First-principles data

rhodium (111) surface, bare before adsorption, with 8.0 × 10¹⁴ I atoms/cm² adsorbed, 0.75 nm² cell by RPBE//r2SCAN+rVV10 (remark: r2SCAN+rVV10 missed its lab check on level shifts; r2SCAN+rVV10's magnetism here may be an artefact) -> work function (WF) 4.16 eV, modification-induced work function change, ΔΦ -0.83 eV
cubic Mo$_3$Al [Pm-3n], free-standing 0.64 nm diameter [110] nanowire, 15 atoms per repeat, as Al4Mo11 by RPBE on rescaled r2SCAN geometries (remark: this method missed its lab check on elements' work functions) -> WF 3.57 eV
gold (100) surface, bare before adsorption, with 8.9 × 10¹⁴ F atoms/cm² adsorbed, 1.34 nm² cell by r2SCAN+rVV10 (remark: a rebuilt layer, which a real surface needn't reach; this method missed its lab check on level shifts) -> work function (WF) 6.74 eV, modification-induced work function change, ΔΦ 1.62 eV
hexagonal Re [P6$_3$/mmc], free-standing 1.25 nm diameter [0001] nanowire, 37 atoms per repeat by PBEsol on rescaled r2SCAN geometries (remark: this method missed its lab check on elements' work functions) -> WF 4.63 eV
H-adsorbed cubic TaN(100) (θ = 7.8 H/nm², initially adsorbate-free surface), 0.77 nm² cell by RPBE//r2SCAN+rVV10 (remark: a rebuilt layer, which a real surface needn't reach; r2SCAN+rVV10's magnetism here may be an artefact; the starting surface has a lower form) -> work function (WF) 3.36 eV, modification-induced work function change, ΔΦ 0.42 eV
TiSi2 [Cmcm], free-standing 0.78 nm diameter [001] nanowire, 12 atoms per repeat, as Ti4Si8 by DFT-r2SCAN (remark: this method missed its lab check on elements' work functions; magnetic here, unlike the bulk, perhaps spuriously) -> WF 4.05 eV